First-principles data

Formula	System	Functional	Remark	Thermochemical threshold energy at 0 K [eV]
gas-phase dissociative ionization e⁻ + IrCp(CO)(thf) → IrCp(thf)⁺ + CO + 2 e⁻	thf: tetrahydrofuran	ωB97M-V//ωB97X-D3(BJ)	not checked against measurements	8.00
gas-phase dissociative ionization e⁻ + TiPh(OMe)3 → TiPh(OMe)2 + OCH3⁺ (rearranged) + 2 e⁻	-	PBE0-D3(BJ)//ωB97X-D3(BJ)	not checked against measurements	11.48